At the Stillinger-Weber (force field) level, CdHgSe₂ [P3m1, #156] (+1.5% shear, axes [11̄00] and [0001]) (remark: without LO-TO splitting) shows a highest zone-center phonon of 249 cm-1.

At the DFT-PBEsol level, NiFe₇ [P6̄m2, #187] (-3% [0001] uniaxial strain) shows a volume of 10 Å³/atom.

At the DFT-r2SCAN level, Nb3ZrCN3 [Pm] shows a density of states within about 0.2 eV of the Fermi level of 0.367 states/eV per atom.

According to PET-OMat-S (machine-learned potential), AlCuAg [P3m1, #156] (at 9 gigapascals) has a volume of 14 Å³/atom.

At the PW91 level, TaCu₃As₂I₂ [Cmm2, #35] (biaxially strained by +1.5% in the (010) plane, cell otherwise fixed) shows a hole mass (harmonic mean over directions) of 0.521 m_e, an energy relative to the unstrained cell of 2.713 meV/atom and a mean in-plane stress, positive in tension of 1.073 GPa.

According to Stillinger-Weber (force field), Hg₈SSe₄Te₃ [P3m1, #156] has a volume of 30 Å³/atom.

According to SevenNet-l3i5 (machine-learned potential), Cu3Ti-type SnCu₃ (+3.6% (001) biaxial strain) has an energy relative to the unstrained cell of 9.659 meV/atom and a mean in-plane stress, positive in tension of 2.878 GPa.

According to DFT-PBE, Sr3HfTi2O9 [P4/mmm] (at 8 GPa) (remark: doubtful) has a hole mass (harmonic mean over directions) of 1.285 m_e.